First-principles data

Compound, Space group, Theory, "Electrons per atom (filled shells, Hf 5d)", "Band centre from the Fermi level (filled shells, Hf 5d) [eV]", "Electrons per atom (filled shells, Nb 4d)", "Band centre from the Fermi level (filled shells, Nb 4d) [eV]", "Electrons per atom (filled shells, V 3d)", "Band centre from the Fermi level (filled shells, V 3d) [eV]"
V4NbHf, F-43m, r2SCAN, 3.1, -1.29, 4.4, -1.28, 4.0, -1.08